Task: estimate the HSE06 result for La_i^0 in LaZn2Al2 [I4/mmm] (25-atom supercell).
Answer: DOS near EF (about ±0.4 eV) 0.295 states/eV per atom

Task: estimate the HISS result for the (11-20) surface plane of BaCuBi [P-6m2] (slab thickness = 11.6 Å).
Answer: calculated minimum vertical band gap 0.646 eV

Task: estimate the r2SCAN result for Hg substituting for Ga (5-fold site) in Ba2Zn4Ga3Ge [C222] (1 in 9).
Answer: lattice parameter a 6.372 Å, lattice parameter b 6.378 Å, c-axis lattice parameter 10.91 Å, mean dopant-site bond length (CN = 5) 2.845 Å and ΔV/V (per-atom volumes) 1.254 %

Task: estimate the r2SCAN result for a (10-10)-cut slab of PbSnS2 (≈8-Å-thick layer, film plane {211} in the underlying cubic frame).
Answer: IP 4.38 eV